Simulation summary

SnTeSeO8 (P3m1) by PBE+D3(BJ) → volume 15.8 Å³ per atom
tantalum niobium nitride (TaNbN2) (P-6m2, #187) by MACE-MPA-0 (machine-learned potential) → volume 10.9 Å³ per atom
γ-FeTiH2 (Cmmm, #65) by GGA-PBE → density of states within about 0.2 eV of the Fermi level 0.660 states/eV per atom, spin polarisation near the Fermi level -8.68 %, largest spin moment on one atom 0.543 μB
cadmium mercury telluride (CdHg5Te6) (C2, #5) by LDA → hole mass (harmonic mean over directions) 0.800 m_e, shear modulus (Hill average) 17.70 GPa, Young's modulus (Hill average) 45.53 GPa
YB5C (P4mm, #99) by MACE-MPA-0 (machine-learned potential) → volume 9.6 Å³ per atom
sodium lanthanum titanate (NaLaTi2O6) (I-42m, #121), -2.4% (001) biaxial strain by SevenNet-0 (machine-learned potential) → energy relative to the unstrained cell 11.86 meV/atom, mean in-plane stress, positive in tension -6.783 GPa
intermetallic AgInBi (Imm2, #44), -1% uniaxial strain parallel to [010] by PBE+D3(BJ) → volume 24.3 Å³ per atom
intermetallic CoAuSn2 (P-3m1, #164) by GGA-PBEsol → lowest optical phonon at the zone centre (negative if imaginary) 100.3 cm⁻¹
PbCdSeTe (P3m1, #156) by GGA-PBE (remark: without LO-TO splitting) → highest zone-center phonon frequency 159 cm⁻¹
Sn4S7Se (R3m), -0.8% biaxial strain in the (10-10) plane by HSE06@PBE → computed band gap 1.56 eV
Ga2TeSe, sheet, +0.5% biaxial strain in its plane by GGA-PBE (remark: doubtful) → electron affinity 4.42 eV
manganese iron nitride (Mn2Fe2N) (Cmmm, #65), -2.25% uniaxial strain parallel to [001] by GGA-PBEsol → density of states within about 0.2 eV of the Fermi level 1.248 states/eV per atom, spin polarisation near the Fermi level 3.98 %, largest spin moment on one atom 1.732 μB, energy relative to the unstrained cell 3.346 meV/atom, uniaxial stress, positive in tension -4.603 GPa